Task: estimate the r2SCAN+D3(BJ) result for P at the S position (site 4 of 5) in ordered GaTe0.375S0.625 (P1, No. 1) (substitution level 1/10) (remark: doubtful).
Answer: net spin magnetic moment per cell 0.333 Bohr magnetons and largest atomic spin magnetic moment 0.059 Bohr magnetons